We ran PBEsol on Ru4Fe2NiAl7 [C2/m, no. 12] and found that its K0 is 193 GPa.
When CaLaGaGe [Amm2] (on the lattice of CaLaGaSi) is calculated with PBEsol, the K0 is 61 GPa.
We ran SevenNet-l3i5 (machine-learned potential) on LiRuS3 [R-3, no. 148] and found that its K0 is 47 GPa.
We ran PET-OMat-S (machine-learned potential) on In5Ga2PSb6 [R3m] and found that its K0 is 40 GPa.
We ran PBEsol on Cu2NiSn3 [Cmmm, no. 65] and found that its K0 is 100 GPa.
We ran PET-OMat-S (machine-learned potential) on VMo8 [I4/mmm, no. 139] and found that its K0 is 243 GPa.
When Mn5Co6Ga [Cmmm, no. 65] is calculated with MACE-MPA-0 (machine-learned potential), the K0 is 179 GPa.
We ran PBEsol on KAlTe2 [C2/c, no. 15] and found that its K0 is 14 GPa.
When Cu2TeBr6 [R-3, no. 148] is calculated with rev-vdW-DF2, the K0 is 17 GPa.
When ordered Ba0.8Ca0.2Te [R-3m, no. 166] is calculated with PET-OMat-S (machine-learned potential), the K0 is 29 GPa.
When AgLi2IrH6 [P-3m1] is calculated with PBEsol, the K0 is 37 GPa.
When MnCoCl3I [P1, no. 1] is calculated with PET-OMat-S (machine-learned potential) (remark: not the ground state), the K0 is 5 GPa.